Re₄PS₈Br₂ (P1̄, no. 2), (001)-oriented surface; r²SCAN+rVV10; surface energy: 0.17 J/m²
Li₂Pd₅In₂ intermetallic (P4/mmm, no. 123), (301)-oriented surface; r2SCAN; work function: 4.35 eV
VO(AsO₄) (Cc, no. 9); Boltzmann equation in r²SCAN+U; share of the lattice thermal conductivity that is tunnelling between modes at 300 K by the Boltzmann equation in r2SCAN+U: 9.71 %; ratio of the lattice thermal conductivity in r2SCAN+U at 300 K in the best direction to that in the worst: 2.4; lattice thermal conductivity in r2SCAN+U at 300 K in the worst direction: 2.61 W/(m K); mean width of the phonons, as a share of their frequency, in r2SCAN+U at 300 K: 2.1 %; mean lattice thermal conductivity at 300 K by the Boltzmann equation in r2SCAN+U: 3.98 W/(m K)
Ti₃Ta₂V₄WO₂₀ (Cm, no. 8); r²SCAN+U; shear modulus: 67 GPa; Young's modulus: 180 GPa
lithium beryllium aluminum oxide LiBeAlO₃ (R3m, no. 160); r2SCAN; formation energy: -2.94 eV per atom
Ti₃B₄C (P6₃/mmc, no. 194); r2SCAN; density: 4.62 g/cm³; energy above competing phases: 9 meV/atom; cohesive energy: 6.88 eV/atom; states at Fermi level: 0.12 per eV per atom
lutetium magnesium sulfide LuMg₂S₃ (P3̄m1, no. 164); r²SCAN+rVV10; shear modulus: 57 GPa; Young's modulus: 141 GPa
LiSrAsO4 (P31c); r2SCAN; bulk modulus: 67 GPa